{"formula": "Al2Si4Se11", "sg": "P-1", "xc": "vdW-DF3-opt2", "calculated E_g (direct) [eV]": 1.593}
{"formula": "K3SeO4F", "sg": "P-43m", "case": "on the lattice of K3TeO4F", "xc": "DFT-HSE06", "calculated E_g (direct) [eV]": 5.970}
{"formula": "strontium orthogermanate", "sg": "P21/c", "xc": "DFT-HSE06", "calculated E_g (direct) [eV]": 5.503}
{"formula": "NaNCO", "sg": "Cm", "case": "in the unit cell of AgNCO", "xc": "DFT (LDA)", "calculated E_g (direct) [eV]": 4.196}